When BaCdGaPd in R3m (+1% [0001] uniaxial strain) is calculated with DFT (r2SCAN) (remark: without LO-TO splitting), the highest zone-center phonon is 168 cm-1.